First-principles data

Within LDA, a stack of MoS2, WS2 and WS2 (bottom to top) in AbA BcB CbC stacking (sites labeled bottom to top, uppercase for anions and lowercase for cations, strained to the same lattice parameter) (remark: not checked against measurements; the LDA lacks long-range dispersion) is found to have a layer-layer binding energy per vdW interface of 12.49 meV Å⁻². the aqueous cleavage of the Si-O bond of Si(OSi(OH)3)(OH)2-OSi(OH)3 (a cluster model of SiO2) by water (associative route in pure H₂O, 3 explicit waters in addition to the reactants) was studied in ωB97M-V/C-PCM//B3LYP-D4 (remark: this method missed its lab check; in ωB97M-V/SMD it lies below a neighboring minimum, so is no barrier from that side), where its Gibbs activation energy ΔG‡ of TS1 measured from the separate reactants (2 H transfers with formation of the Si-O bond, 25 °C) equals 80.7 kJ mol⁻¹ and its Gibbs free energy of the second transition state (H transfer) relative to the separated reactants at 25 °C equals 76.8 kJ mol⁻¹. the reaction Ni(CH2CHCH2)(Cp)* → Ni(CH2CHCH2)* + (Cp)* on Ni/Si-terminated NiSi(010) (axes b < a < c) was studied in harmonic transition-state theory on rev-vdW-DF2 (remark: this method missed its lab check on barriers; the path may rise further; only an estimate, as no saddle converged), where its decadic logarithm of the forward rate coefficient in s⁻¹ at 200 °C equals 11.5, its decadic logarithm of the forward rate coefficient in s⁻¹ at 300 °C equals 11.6, its decadic logarithm of the forward rate coefficient in s⁻¹ at 400 °C equals 11.8, its log10 of the reverse reaction rate per site in s⁻¹ at unit coverages and 300 °C equals -6.8 and its log10 of the reactive uptake coefficient per gas-surface collision at T = 300 °C equals 0.0. Within r²SCAN, an O atom (bonded to 1 In, 1 Ga and 1 Zn; 3.73 Å from the defect) at interstitial H (charge +1; as a hydroxyl; nearest metals Ga at 2.4 Å, Zn at 2.5 Å, Zn at 2.7 Å, Zn at 2.8 Å and Ga at 2.9 Å) in non-crystalline InGaZnO<sub>4</sub> (remark: not checked against measurements; a learned potential made the glass; includes a lasting rearrangement of the glass; without the cell's charged background, about 0.2 eV higher per unit of positive charge; with the core hole its sign may differ) is found to have an initial-state O 1s core-level shift (CLS) from the mean O binding energy in the defect-free film of -0.47 eV and an initial-state O 1s core-level binding energy shift relative to the same atom in the defect-free structure of 0.23 eV. Within rev-vdW-DF2, the reaction Co(tmeda)Cl2(g) + 6 SiHCl3(g) → CoSi(s) + tmeda(g) + 5 SiCl4(g) + 3 H2(g) (tmeda: tetramethylethylenediamine) (remark: this method missed its lab check, putting depositions too far uphill) is found to have an electronic energy change of the reaction, ΔE of -2.07 eV, a free energy of reaction, ΔG<sub>r</sub>, at 200 °C and a partial pressure of 1 bar for each gas of -2.85 eV, a free energy of reaction, ΔG<sub>r</sub>, at 300 °C and a partial pressure of 1 bar for each gas of -2.97 eV and a free energy of reaction, ΔG<sub>r</sub>, at 400 °C and a partial pressure of 1 bar for each gas of -3.09 eV. the gas-phase ion-pair formation e⁻ + CoCp(OH2) → Co(OH2)⁺ + Cp⁻ + e⁻ was studied in B2GP-PLYP-D3(BJ)//ωB97X-D3(BJ) (remark: not checked against measurements), where its E<sub>th</sub> (thermochemical, 0 K) equals 7.71 eV. Within LAK on r2SCAN geometries, an O atom (bonded to 2 In and 1 Ga; 3.74 Å from the defect) at interstitial H (charge -1; as H on metal; nearest metals Ga at 1.8 Å, In at 2.0 Å, Zn at 2.5 Å, In at 3.1 Å and Ga at 3.2 Å) in amorphous In-Ga-Zn-O (In:Ga:Zn = 2:1:1) (remark: such values missed their lab check; a learned potential made the glass; usually not the lowest form at this charge) is found to have a nuclear quadrupole coupling constant C_Q of ¹⁷O of 3.95 MHz. CH<sub>2</sub>OH on Ru(0001) precovered with 1.3 ethylbenzene molecules per nm² (1.59 nm² cell, PhEt: ethylbenzene) was studied in rev-vdW-DF2, where its net Bader charge of the adsorbate equals -0.33 e, its adsorption-induced work function change equals -0.13 eV and its harmonic ν<sub>max</sub> of the adsorbate equals 3444 1/cm. The reaction O-H* + SiMe3Cl → O-SiMe3* + HCl (SiMe3Cl = chlorotrimethylsilane) on amorphous SiO<sub>2</sub> surface bearing 4.1 OH groups per nm² (1.45 nm² supercell, gas pressure 10 Pa) was studied in transition-state theory on optB88-vdW//r2SCAN+rVV10 (remark: not checked against measurements; one patch of a glass that a learned potential made; the slab has a lower form), where its Arrhenius desorption energy E<sub>des</sub> of the gaseous product, T = 250 °C equals 0.30 eV and its decadic logarithm of the rate constant for release of the gaseous product from the surface in s⁻¹ at 250 °C equals 12.5. electron-impact dissociative attachment of Si(GeH<sub>3</sub>)Cl<sub>3</sub> gas forming Si(GeH<sub>3</sub>)Cl<sub>2</sub> and Cl⁻ was studied in r2SCAN-D4//ωB97X-D3(BJ) (remark: not checked against measurements), where its E<sub>th</sub> (thermochemical, 0 K) equals 0.91 eV. Brittle cleavage along a (0001) sheet of Ru solutes occupying Co lattice sites in Co (cobalt) (P6<sub>3</sub>/mmc) (1 Ru per 4 primitive in-plane unit cells (planar density 4.78 × 10¹⁴ cm⁻²), electrically neutral cell, fracture plane between layers initially 1.98 Å apart) was studied in PBEsol, where its unrelaxed separation energy at an opening displacement of 2.2 Å equals 4.756 J/m2 and its unrelaxed cleavage energy at full separation equals 5.114 J/m2. Within r2SCAN+rVV10, a freestanding (111)-oriented cubic Fm-3m HfO<sub>2</sub> thin film with a thickness of 5 cation layers (at -3% biaxial strain, bare, held to its symmetry) (remark: this method missed its lab check; keeps its phase only while its symmetry is held) is found to have a percentage change from bulk in the separation of cation layers 1 and 2 (labelled from the surface inwards, mean of upper and lower faces) of -1.4 % and a percentage change from bulk in the separation of cation layers 2 and 3 (labelled from the surface inwards, mean of upper and lower faces) of 0.2 %. a wurtzite AlN(0001) capacitor with Co(0001) electrodes under short-circuit boundary conditions (8 cation planes thick, hcp Co strained to fit the film, abrupt single-domain model, planes counted from the interface that the polarization points away from) was studied in r2SCAN+rVV10 (remark: not checked against measurements; an electrode reconstructed), where its cation ⟨q<sub>Bader</sub>⟩ in cation layer 1 equals 2.40 e, its cation ⟨q<sub>Bader</sub>⟩ in cation layer 2 equals 2.40 e, its cation ⟨q<sub>Bader</sub>⟩ in cation layer 3 equals 2.40 e, its cation ⟨q<sub>Bader</sub>⟩ in cation layer 4 equals 2.40 e, its cation ⟨q<sub>Bader</sub>⟩ in cation layer 5 equals 2.40 e and its cation ⟨q<sub>Bader</sub>⟩ in cation layer 6 equals 2.40 e. polar orthorhombic (Pca21) Hf0.5Zr0.5O2 with Gd on 6.25% of the cation sites and compensating vacancies on 1.56% of the O sites ((111) film at 0% biaxial strain, one quasi-random Hf15Zr15Gd2O63 cell, single domain, axis 1 the long one and 3 along the polarization as counted from fluorite) was studied in r²SCAN (remark: not checked against measurements), where its elastic constant C<sub>11</sub> equals 351 GPa, its elastic constant C<sub>22</sub> equals 381 GPa, its elastic constant C<sub>33</sub> equals 379 GPa, its elastic constant C<sub>23</sub> equals 125 GPa, its elastic constant C<sub>13</sub> equals 107 GPa and its elastic constant C<sub>12</sub> equals 138 GPa. Within r2SCAN-D4/SMD//B3LYP-D4 with 12 explicit outer waters, the aqueous equilibrium [Zr(OH)2(H2O)6]²⁺ + HF ⇌ [ZrF(OH)(H2O)6]²⁺ + H2O (remark: not checked against measurements, and ωB97M-V/SMD's mean absolute error on binding constants is 1.8 log units) is found to have a base-10 logarithm of the equilibrium constant at 25 °C of 6.3. Within r2SCAN ΔSCF, V<sub>Zr</sub> in ordered Hf<sub>0.5</sub>Zr<sub>0.5</sub>O<sub>2</sub> (Pc) (polar orthorhombic phase, Hf and Zr in alternate (001) planes, charge -2, atom: O with 1 O at 1.49 Å, 1 Zr at 2.13 Å and 2 Hf at 2.22 to 2.80 Å, 2.1 Å from the defect) (remark: such values missed their lab check) is found to have an oxygen 1s core-electron binding energy minus its value at the same site in the defect-free lattice of 1.86 eV, an O 1s BE shift referenced to the mean over O sites in the pristine host of 1.64 eV, an O 1s initial-state CLS vs. the equivalent site in defect-free bulk of 1.76 eV and a final-state contribution to the O 1s core-level shift relative to the same site in the perfect crystal of 0.10 eV.